DFT results

According to MACE-MPA-0 (machine-learned potential), Sc2TaNbO8 (space group P2) (P2 order with 50% unlike pairs) has an energy relative to the P2 order with 75% unlike pairs of 43.16 meV/atom.